Calculations on Ba5La (P4/mmm) with DFT-r2SCAN yield an a of 4.811 Å, a unit cell dimension c of 15.26 Å, a ρ of 3.882 g/cm3, a mean nearest-neighbor separation of 4.200 Å and a mean separation ⟨d⟩ between lanthanum and its 8 closest neighbors of 4.061 Å. Calculations on KRbTl2O2 (Cm) (-2.4% biaxial strain in the (010) plane) with DFT-r2SCAN yield an a of 13.04 Å, a lattice parameter b of 3.706 Å, a unit cell dimension c of 6.184 Å, a ρ of 6.557 g/cm3, a mean nearest-neighbor separation of 2.455 Å and a minimum first-shell coordination distance d_min of Rb of 2.781 Å. With DFT-r2SCAN, we obtain for trigonal CaO₆SnTe (P312) an a of 5.282 Å, a unit cell dimension c of 5.006 Å, a ρ of 5.249 g/cm3 and a mean nearest-neighbor separation of 2.002 Å. Calculations on hexagonal SZn (P6₃mc) with DFT-r2SCAN yield an a of 3.810 Å, a unit cell dimension c of 43.58 Å, a ρ of 4.134 g/cm3, a mean nearest-neighbor separation of 2.333 Å, a minimum first-shell coordination distance d_min of S of 2.333 Å and a maximum first-shell bond length around sulfur of 2.337 Å. Experiment gives SZn (phase not stated) a density of 4.1 g/cm³. Calculations on ScInBiO2 (I4mm) (+2.4% biaxial strain in the (001) plane) with DFT-r2SCAN yield an a of 3.821 Å, a unit cell dimension c of 12.95 Å, a ρ of 7.041 g/cm3, a mean nearest-neighbor separation of 2.365 Å, a minimum first-shell coordination distance d_min of Bi of 3.374 Å and a strain perpendicular to the (001) plane of -1.417 %. Calculations on tetragonal CaCl₂I₂Rb₂ (I4/mmm) with DFT-HSE06 yield an a of 5.407 Å, a unit cell dimension c of 18.81 Å, a ρ of 3.236 g/cm3, a mean nearest-neighbor separation of 3.110 Å and a mean separation ⟨d⟩ between chlorine and its 2 closest neighbors of 2.703 Å. Calculations on rhombohedral C₂SiTi (R3m) (external pressure of 12 GPa) with DFT-PBEsol yield an a of 3.109 Å, a unit cell dimension c of 15.70 Å, a ρ of 3.789 g/cm3, a mean nearest-neighbor separation of 1.892 Å, a minimum first-shell coordination distance d_min of Si of 1.866 Å and a maximum first-shell bond length around silicon of 1.881 Å. With DFT-PBEsol, we obtain for monoclinic CuH₂K (C2/m) an a of 11.05 Å, a lattice parameter b of 4.617 Å, a unit cell dimension c of 5.607 Å, a ρ of 2.810 g/cm3, a mean nearest-neighbor separation of 1.979 Å and a lattice parameter β (conventional cell) of 120.2 degrees. With DFT-r2SCAN, we obtain for orthorhombic Mo₃N₂W (Pmm2) (+2% [001] uniaxial strain) an a of 2.855 Å, a lattice parameter b of 4.178 Å, a unit cell dimension c of 6.083 Å, a ρ of 11.44 g/cm3, a mean nearest-neighbor separation of 2.118 Å and a minimum first-shell coordination distance d_min of N of 2.105 Å. With DFT-r2SCAN, we obtain for TaMo3 (P4/nmm) an a of 3.179 Å, a unit cell dimension c of 12.79 Å, a ρ of 12.04 g/cm3 and a mean nearest-neighbor separation of 2.736 Å. Calculations on monoclinic FLaTe (C2/m) with DFT-HSE06 yield an a of 7.605 Å, a lattice parameter b of 4.394 Å, a unit cell dimension c of 10.63 Å, a ρ of 5.498 g/cm3, a mean nearest-neighbor separation of 2.856 Å and a mean separation ⟨d⟩ between lanthanum and its 6 closest neighbors of 2.856 Å. Calculations on rhombohedral Ca₂LaNbO₆ (R3) (external pressure of 16 GPa) with DFT-r2SCAN yield an a of 5.651 Å, a unit cell dimension c of 13.94 Å, a ρ of 5.273 g/cm3, a mean nearest-neighbor separation of 2.049 Å, a minimum first-shell coordination distance d_min of O of 1.930 Å and a maximum first-shell bond length around oxygen of 2.305 Å. Calculations on trigonal BaO₂Zn (P3₁21) (-1% [11̄00] uniaxial strain) with DFT-HSE06 yield an a of 5.849 Å, a unit cell dimension c of 6.748 Å, a ρ of 5.809 g/cm3, a mean nearest-neighbor separation of 2.105 Å, a minimum first-shell coordination distance d_min of Zn of 1.926 Å and a maximum first-shell bond length around zinc of 2.032 Å. Measurements on unstrained BaO2Zn (hexagonal, distorted low-quartz type, P3121) find a = 5.886 Å. With DFT-r2SCAN, we obtain for tetragonal CNNbZr (P4/mmm) an a of 3.194 Å, a unit cell dimension c of 4.587 Å, a ρ of 7.455 g/cm3 and a mean nearest-neighbor separation of 2.259 Å. Calculations on orthorhombic MgO₃V (Cmcm) (-2% [001] uniaxial strain) with DFT-HSE06 yield an a of 5.258 Å, a lattice parameter b of 10.16 Å, a unit cell dimension c of 5.113 Å, a ρ of 2.996 g/cm3, a mean nearest-neighbor separation of 1.813 Å and a minimum first-shell coordination distance d_min of V of 1.636 Å. With DFT-r2SCAN, we obtain for cubic AlN (F4̄3m) (external pressure of 1.5 GPa) an a of 4.357 Å, a ρ of 3.292 g/cm3, a mean nearest-neighbor separation of 1.887 Å, a minimum first-shell coordination distance d_min of N of 1.887 Å, a maximum first-shell bond length around nitrogen of 1.887 Å and a (V − V_0)/V_0 of -0.695 %. In the lab, AlN (wurtzite, P63mc) at ambient pressure shows a density of 3.26 g/cm³ (300 K). In the lab, AlN (zincblende, F-43m) at ambient pressure shows a = 4.38 Å.